[r²SCAN+U] Mn₂HfWO₈ (space group Cmmm): root-mean-square displacement of tungsten atoms along a at 298 K = 0.061 angstrom, root-mean-square displacement of tungsten atoms along b at 298 K = 0.067 angstrom, u_rms of W along c at 298 K = 0.049 angstrom, root-mean-square displacement of oxygen atoms along a at 298 K = 0.079 angstrom, root-mean-square displacement of oxygen atoms along b at 298 K = 0.087 angstrom, u_rms of O along c at 298 K = 0.068 angstrom
[r²SCAN+rVV10] potassium amide (space group P2₁/m): root-mean-square displacement of potassium atoms along a at 298 K = 0.149 angstrom, root-mean-square displacement of potassium atoms along b at 298 K = 0.151 angstrom, u_rms of K along c at 298 K = 0.161 angstrom, root-mean-square displacement of nitrogen atoms along a at 298 K = 0.165 angstrom, root-mean-square displacement of nitrogen atoms along b at 298 K = 0.152 angstrom, u_rms of N along c at 298 K = 0.157 angstrom
[DFT (r2SCAN)] Y₂ScInS₆ (space group R3): u_rms of Y along c at 298 K = 0.102 angstrom, square root of the mean-square displacement (MSD) of Y along an axis normal to c at 298 K = 0.096 angstrom, u_rms of Sc along c at 298 K = 0.096 angstrom, square root of the mean-square displacement (MSD) of Sc along an axis normal to c at 298 K = 0.093 angstrom, u_rms of In along c at 298 K = 0.107 angstrom, square root of the mean-square displacement (MSD) of In along an axis normal to c at 298 K = 0.099 angstrom
[r²SCAN+U] CaLaNiFeO₆ (space group Pc): root-mean-square displacement of oxygen atoms along a at 298 K = 0.082 angstrom, root-mean-square displacement of oxygen atoms along b at 298 K = 0.087 angstrom, u_rms of O along c at 298 K = 0.084 angstrom